Formula & Space group & Case & Functional & Distance from the Ag atom to its nearest neighbour, B (charge +1) [Å] & Distance from the Ag atom to its nearest neighbour, B (charge -1) [Å] \\
\hline
B4C & Cm & interstitial Ag & DD-RSH-CAM & 2.00 & 2.02 \\